Calculated properties

HSE predicts that KBa4Bi3O (I4/mcm, tetragonal) has a calculated widest gap near the Fermi level of 1.218 eV and a calculated gap between filled and empty levels of 1.218 eV. r2SCAN+rVV10 gives the (001) surface of B19′ NiTi (9.3 Å film) a work function of 4.1 eV. r²SCAN gives Al_Cd (site 2 of 3) in Cd3ZnSe2Te2 (Pm, monoclinic) (1 in 12) a lattice constant a of 7.245 Å, a lattice constant b of 4.413 Å, a lattice constant c of 7.575 Å, a mean distance from the doped site to its 4 nearest neighbours of 2.525 Å and a change in volume per atom of -0.026 %. N12 predicts that the (100) surface of Sc5AsSe5 (C2/m) (17.1 Å film) has a work function of 3.5 eV. HSE12s predicts that As substituting for O (site 8 of 9) in Ti5O9 (P-1) (1 in 18) has a net spin moment of the cell of 3 μB and a largest spin moment on one atom of 0.714 μB. HSE gives ScZn3GaO6 (R3m, rhombohedral) a calculated widest gap near the Fermi level of 3.413 eV and a calculated gap between filled and empty levels of 3.413 eV. PET-OMAD-S (machine-learned potential) predicts that Mg4Hf4Cu3AgIn4 (P-43m, cubic) has a formation energy of -0.1 eV/atom. TM predicts that Ge_i⁰ in Y8Ge3PS4 (R-3m, rhombohedral) (32-atom cell, from the pure elements) (remark: doubtful: it includes the strain energy of another functional's geometry) has a formation energy of 1.7 eV. HSE gives As_Mn⁰ in BaMn2As2O (P4/mmm, tetragonal) (24-atom cell) a density of states within about 0.4 eV of the Fermi level of 0.284 states/eV per atom, a spin polarisation near the Fermi level of 14.79 %, a net spin moment of the cell of 4.654 μB and a largest spin moment on one atom of 3.916 μB. r²SCAN predicts that the (11-20) surface of CrIr2Pd (R-3m) (13.4 Å film) has a mean distance to the nearest neighbour of 2.514 Å, a distance between the film's outermost nuclei of 12.36 Å and a shortest distance between two atoms of 2.242 Å. r²SCAN predicts that a neutral vanadium antisite on the iridium site (site 1 of 2) in VCrIr6 (P-6m2, hexagonal) (24-atom cell) has a mean outward shift of the defect site's first shell of neighbours of -0.017 Å and a largest shift of a host atom of 0.050 Å. SevenNet-0 (machine-learned potential) predicts that W2Co3Cu3 (R32, rhombohedral) has a formation energy of 0.2 eV/atom. SevenNet-0 (machine-learned potential) gives Se_O in Zn2BiSbO6 (R-3, rhombohedral) (1 in 18) a substitution energy of 2.7 eV. r²SCAN gives the (11-20) surface of CoAgCu2 (R3m, rhombohedral) (6.5 Å film) a mean distance to the nearest neighbour of 2.458 Å, a distance between the film's outermost nuclei of 5.833 Å and a shortest distance between two atoms of 2.291 Å. GGA-PBEsol gives ordered CdSe0.5Te0.5 (Cm, monoclinic) a calculated widest gap near the Fermi level of 0.244 eV and a calculated gap between filled and empty levels of 0.244 eV. PET-OMat-S (machine-learned potential) gives Ti2GaN MAX phase a formation energy of -1.2 eV/atom.